Simulation summary

HSE06 on r2SCAN geometries run on a-InGaO (In:Ga = 1:5), Ga atom (bonded to 5 O; to 4 O without the defect; 3.68 Å from the defect) at an O vacancy holding one H (charge +1; as H on metal; the missing O was bonded to 3 Ga; nearest metals Ga at 1.8 Å, Ga at 2.0 Å, Ga at 2.1 Å, Ga at 3.1 Å and Ga at 3.6 Å) (remark: such values missed their lab check; a learned potential made the glass) finished: ⁷¹Ga quadrupolar coupling constant C_Q = 29.6 MHz
r2SCAN with semicore states run on amorphous In-Ga oxide (In:Ga = 2:1), Ga atom (bonded to 5 O at 1.83 to 2.23 Å), defect-free, quenched sample 8 (remark: such values missed their lab check; a learned potential made the glass) finished: ⁷¹Ga quadrupolar coupling constant C_Q = 22.5 MHz